bilayer of GaSe-type Ga2SSe (S-Ga-Ga-Se from the bottom) on H-MoTe2 in AbA BccB stacking, stacking sequence read from the bottom up, capital letters denote anions, lattice-matched by strain
functional: optB86b-vdW
remark: not checked against measurements
valence band maximum relative to the vacuum above: -4.930 eV
conduction band minimum relative to the vacuum above: -3.943 eV

bilayer GaSe-structure Ga$_2$SSe in AbbA BccB stacking with S faces meeting at the interface (Se-Ga-Ga-S below, S-Ga-Ga-Se above), stacking notation starts at the bottom, capitals mark anions
functional: optB86b-vdW
remark: not checked against measurements
valence band maximum relative to the vacuum above: -5.749 eV
conduction band minimum relative to the vacuum above: -3.999 eV